According to optB88-vdW, trigonal Mo1 Re1 S3 Se1 (P3m1) (-2% (0001) biaxial strain) has a calculated band gap of 0.0 eV.

At the DFT (PBE) level, monoclinic Bi2 O8 Ti1 W1 (C2) (uniaxial strain ∥ [010]: +2.4%) shows a calculated band gap of 2.2 eV.

According to DFT (PBE), orthorhombic C1 Re2 Si1 Y1 (Cmcm) (at a pressure of 2 GPa) has a density of states within about 0.2 eV of the Fermi level of 0.441 states/eV per atom.

According to DFT (PBE), CrSBr (Pmmn) (remark: doubtful: it includes the strain energy of another functional's geometry) has an energy of formation of -0.9 eV per atom.

According to DFT (PBE), MnCuPd2 (Pmmm) (remark: not the ground state) has a calculated band gap of 0.0 eV.

According to PBE+D3(BJ), rhombohedral Sb3 Sc1 Se2 Te4 (R3m) (remark: doubtful: the gap is so narrow that the bands may be inverted) has a hole mass (harmonic mean over directions) of 0.178 m_e.

At the DFT-LDA level, rhombohedral Al1 Ga1 P2 (R3m) shows an elastic constant C33 of 191.7 GPa and an elastic constant C44 of 42.91 GPa.

At the DFT (PBEsol) level, monoclinic Co1 Ni1 O4 Pd2 (C2/m) shows a density of states within about 0.2 eV of the Fermi level of 0.484 states/eV per atom, a spin polarisation near the Fermi level of 30.00 % and a largest spin moment on one atom of 0.596 μB.

At the DFT (PBE) level, orthorhombic Al1 Ca1 Li1 P2 (Pmmm) (-1.5% (001) biaxial strain) (remark: doubtful) shows an energy relative to the unstrained cell of -0.401 meV/atom.

According to DFT (PBEsol), K8SeS3 (Pm-3m) has a calculated smallest direct gap of 2.151 eV.

According to CHGNet 0.3.0 (machine-learned potential), trigonal Al1 Ga2 P3 (P3m1) has a lowest optical phonon at the zone centre (negative if imaginary) of 55.77 cm⁻¹.

At the DFT (PBEsol) level, a 2D slab of Hf1 Pt1 Se2 Te2 (remark: doubtful) shows an electron affinity of 4.6 eV.

According to DFT (PBE), orthorhombic Pd1 Pt1 Si2 (Pmn2₁) (-3% (001) biaxial strain) has a density of states within about 0.2 eV of the Fermi level of 0.310 states/eV per atom, an energy relative to the unstrained cell of 20.09 meV/atom and a mean in-plane stress, positive in tension of -7.228 GPa.

According to DFT (PBEsol), Ag3Co3Sn2 (P4mm) has a density of states within about 0.2 eV of the Fermi level of 1.157 states/eV per atom, a spin polarisation near the Fermi level of -63.33 % and a largest spin moment on one atom of 1.599 μB.

At the GFN1-xTB (tight binding) level, hexagonal S3 Se1 W2 (P6̄m2) shows an energy relative to the P3m1 order of -6.550 meV/atom.

At the DFT (PBEsol) level, orthorhombic Fe2 Ni2 O1 (Cmmm) (uniaxial strain ∥ [001]: -0.75%) shows a longest distance from Ni to its first shell of neighbours of 1.913 Å and a mean transverse strain of 0.203 %.